Simulation summary

According to HSE, a neutral Ir monovacancy (V_Ir) (12-fold site) in Sc2Ir5P2 (P4/mmm) (36-atom host supercell, chemical potentials taken from the elemental phases) (remark: doubtful: it includes the strain energy of another functional's geometry) has an E_f of 2.59 eV.

At the r2SCAN+SOC level, C40 TaSi2 shows a density of states within about 0.4 eV of the Fermi energy of 0.286 states/eV per atom.